Formula & Symmetry & Theory & Volume per atom [Å^3/atom] \\
\hline
SiSn & I212121 & DFT (LDA) & 25.9 \\
Li4CdN2 & R-3m & r2SCAN+D3(BJ) & 10.8 \\